DFT results

Crystal  System  Functional  Remark  +4/-1 CTL referenced to the VBM of amorphous InGaZn4O7 [eV]
N on O's site near the interface of amorphous HfO2 on amorphous InGaZn4O7  0.7 Å into the amorphous HfO2 from interface 2, at a site bonded to 3 Hf  HISS  one site in one model; the defect moves or rebonds away from this site; not converged with the cell's size; its depth differs with its charge; the same calculation in HSE06 missed its lab check  2.82